Formula; Space group; System; Method; O-S distance (in the most stable configuration found) [Å]
molybdenum; Im-3m, #229; O_i–S_Mo defect pair, 108 atoms in the defect-free supercell; r2SCAN meta-GGA; 2.39